DFT results

formula; space group; theory; remark; FrRuF₆–FrRuCl₆ mixing energy (R-3 endmembers as reference) [meV per atom]
FrRuCl₄F₂; P-1, triclinic; PBEsol+SOC; "not the ground state; doubtful: the cell and its end members may not have kept one structure"; 16.69
FrRuCl₂F₄; P-1, triclinic; r²SCAN; "not the ground state; doubtful: the cell and its end members may not have kept one structure"; 5.543